Calculated properties

When Al(N(CH3)2)2 adsorbed on Al-terminated D023-ZrAl3(110) is calculated with RPBE//rev-vdW-DF2 (remark: the same calculation in rev-vdW-DF2 missed its lab check), the formation energy relative to Al(s), CH<sub>4</sub>(g), NH<sub>3</sub>(g) and H<sub>2</sub>(g) is 3.12 eV.
We ran HSE06 hybrid DFT on a Si vacancy near the interface of Si3N4 on Si(111) (0.7 Å into the Si from interface 1, at a site bonded to 1 N + 3 Si, Fermi level at the VBM of Si, against Si) (remark: one site in one model; the defect moves or rebonds away from this site; includes a wider rearrangement of the stack; not checked against measurements) and found that its formation energy, charge state +2 is 2.99 eV and its formation energy, charge state +1 is 3.44 eV.
When C interstitial near the interface of SiO<sub>2</sub> on both c-plane faces of 4H-SiC (model no. 3) (5.4 Å into the 4H-SiC from interface 2, the C face, (000-1), of 4H-SiC against SiO2, bonded to 1 C + 2 Si at charge +2, bonded to 4 Si at charge -2, Fermi level at the VBM of 4H-SiC, against graphite) is calculated with HSE06 hybrid DFT (remark: one site in one model; the defect moves or rebonds away from this site; its depth differs with its charge; not checked against measurements), the formation energy, charge state -2 is 12.12 eV.
We ran HSE06 hybrid DFT on a Ga vacancy near the SiO<sub>2</sub>/GaN interface, polar faces (1.2 Å into the GaN from interface 2, the N face, (000-1), of GaN against SiO2, at a site bonded to 4 N, Fermi level at the VBM of GaN, against α-Ga) (remark: one site in one model; the defect moves or rebonds away from this site; a hybrid's energy for a metal is a doubtful reference; not checked against measurements) and found that its formation energy, charge state -1 is 8.04 eV and its formation energy, charge state -2 is 9.83 eV.
When interstitial O near the interface of ZrO2/SiO2 on Si(001) (2.4 Å into the amorphous SiO2 from interface 3, the second interface of SiO2 with ZrO2, bonded to 2 Si at charge 0, bonded to 2 Si at charge -2, Fermi level at the VBM of Si, against O2 molecules) is calculated with r2SCAN meta-GGA (remark: one site in one model; the defect moves or rebonds away from this site; not converged with the cell's size; not checked against measurements), the formation energy, charge state -1 is 0.08 eV.
When a-In-Ga-Zn-O (In:Ga:Zn = 3:1:1) containing an O_i defect (mean over sites, Fermi level at the conduction band minimum, against ½O2) is calculated with HSE06 (relaxed in HSE06) (remark: a learned potential made the glass; not checked against measurements, and a related check on crystals missed), the formation energy of the defect in the -2 charge state is -0.55 eV.
We ran optB88-vdW//rev-vdW-DF2 on the CoCl adsorbate on the CoSi(100) slab with mixed Co–Si termination and a pre-existing Cl adlayer of 8.5 atoms/nm² (1.17 nm² cell) (remark: the same calculation in rev-vdW-DF2 missed its lab check on clean surfaces; the surface itself rearranges; the layer rearranges into a higher form than its reference, and a lower one may exist; an adsorbed state may be short-lived) and found that its formation energy relative to Co(s), HCl(g) and H<sub>2</sub>(g) is 0.80 eV and its change in adsorption energy relative to the clean surface (positive = weaker binding) is 1.71 eV.
When F on O's site in amorphous Ga-Zn oxide (Ga:Zn = 1:1) (mean over sites, Fermi level at the conduction band minimum, against ½F2 and ½O2) is calculated with HSE06 (relaxed in HSE06) (remark: a learned potential made the glass; not checked against measurements), the formation energy of the defect in the +1 charge state is -0.01 eV.